crystal; symmetry; case; functional; remark; defect formation enthalpy ΔHf [eV]
GaCu3Hf2; #69; Hf_Cu^{0} center (site 2 of 2), supercell size: 36 atoms, reference: pure elements; PBEsol; -; 0.55
Ta3Nb5As3P5; Cm; neutral H interstitial, 32-atom cell, from the pure elements; r2SCAN; -; -0.12
PbTa2K3O9; #164; V_K^{0} center (site 2 of 2), supercell size: 30 atoms, reference: pure elements; HSE06; doubtful: it includes the strain energy of another functional's geometry; 5.55
Ga5InP6; #115; In_Ga^{0} center (site 3 of 3), supercell size: 24 atoms, reference: pure elements; WC; doubtful: it includes the strain energy of another functional's geometry; 0.61
RhSrGe3; #107; Ge_Rh^{0} center, supercell size: 25 atoms, reference: pure elements; PBEsol; -; 1.73
Hf3S5Te; #157; V_Hf^{0} center, supercell size: 54 atoms, reference: pure elements; PET-OMat-S+D3(BJ) (machine-learned potential); doubtful: the cell, or its vacuum, may be too small for this result; 6.63
NiTi5Zr2Si8; #6; Ti_Si^{0} center (site 8 of 8), supercell size: 32 atoms, reference: pure elements; LDA; doubtful: it includes the strain energy of another functional's geometry; 2.45
Al2Ga2N3As; #1; V_Ga^{0} center (site 3 of 4), supercell size: 32 atoms, reference: pure elements; HSE06; doubtful: it includes the strain energy of another functional's geometry; 0.43
Cu6Pt; #166; Pt_Cu^{0} center (site 2 of 3), 28-site supercell, μ_Cu at the Cu-rich limit; PBEsol; -; 0.30
Cu2Zr2GeSiSb2; #115; Cu_Zr^{0} center, supercell size: 32 atoms, reference: pure elements; r2SCAN; -; 3.37
TiZr2C2; #12; V_C^{0} center (next to 1 Ti and 5 Zr), supercell size: 30 atoms, reference: pure elements; SevenNet-l3i5 (machine-learned potential); -; 1.91
W3NbSi8; #123; V_W^{0} center (site 2 of 2), supercell size: 48 atoms, reference: pure elements; LDA; doubtful: it includes the strain energy of another functional's geometry; 3.79
Ga3Cu3Se2Te4; #9; Te_Se^{0} center (site 2 of 2), supercell size: 24 atoms, reference: pure elements; HSE06; doubtful: it includes the strain energy of another functional's geometry; 0.42
Ga6PAs5; R3; neutral P-on-Ga antisite (site 1 of 4), 24-atom cell, from the pure elements; PBEsol; -; 2.31
AlGa4Zn3Ca2; #115; V_Zn^{0} center (5-fold site), supercell size: 40 atoms, reference: pure elements; HSE06; doubtful: it includes the strain energy of another functional's geometry; 0.98
SrGa2O4; I-42d; neutral Sr vacancy, 28-atom cell, from the pure elements; MACE-MPA-0 (machine-learned potential); -; 7.78
Mo2NbTi; #225; Ti_Nb^{0} center, supercell size: 32 atoms, reference: pure elements; PET-OMAD-S (machine-learned potential); -; 0.12
Ti6N5; C2/m; neutral N vacancy (site 1 of 3), 33-atom cell, N-rich; HSE06; doubtful: it includes the strain energy of another functional's geometry; 3.43
Co3PdNi2; P-6m2; neutral Co vacancy (next to 6 Co, 3 Ni and 3 Pd), 54-atom cell, from the pure elements; PBEsol; -; 1.56
ZnCd4Mg2Se7; #160; V_Cd^{0} center (site 3 of 4), supercell size: 42 atoms, reference: pure elements; MS0; doubtful: it includes the strain energy of another functional's geometry; 3.46
Zr5Hf2C3N4; #8; V_Zr^{0} center (site 2 of 5), supercell size: 42 atoms, reference: pure elements; r2SCAN; -; 5.85
ordered Mg0.5Zn0.5Ga3; #123; V_Mg^{0} center, supercell size: 32 atoms, reference: pure elements; HSE06; doubtful: it includes the strain energy of another functional's geometry; 0.40
Al5InSb6; #6; Sb_Al^{0} center (site 5 of 5), supercell size: 24 atoms, reference: pure elements; r2SCAN+rVV10; doubtful: it includes the strain energy of another functional's geometry; 1.94
Ga5In2As5Sb2; #8; Ga_i^{0} center, supercell size: 42 atoms, reference: pure elements; MS-PBEl; doubtful: it includes the strain energy of another functional's geometry; 1.86
In2BiSbTe6; -; V_Te^{0} center (site 1 of 6) in a sheet, supercell size: 20 atoms, reference: pure elements; r2SCAN+rVV10; -; 1.33
Ti4C2SbP; P-6m2; neutral P vacancy, 32-atom cell, from the pure elements; PBEsol; -; 2.77
Al2Ga6NP7; #6; V_Ga^{0} center (site 2 of 6), supercell size: 32 atoms, reference: pure elements; r2SCAN; doubtful; 4.76
Al7P6As; #160; As_Al^{0} center (site 4 of 7), supercell size: 56 atoms, reference: pure elements; PBEsol; -; 2.51
AgRhMg5; #123; V_Rh^{0} center, supercell size: 28 atoms, reference: pure elements; MACE-MPA-0 (machine-learned potential); -; 1.71
IrPtBaGe2; #119; V_Ge^{0} center, supercell size: 25 atoms, reference: pure elements; PBEsol; -; 1.85
Al3Ga3InN7; #160; V_Ga^{0} center (site 1 of 3), supercell size: 42 atoms, reference: pure elements; r2SCAN; -; 7.19
Cd2HgZn3S6; P3m1; neutral Cd vacancy (site 1 of 2), 36-atom cell, from the pure elements; HSE06; doubtful: it includes the strain energy of another functional's geometry; 4.75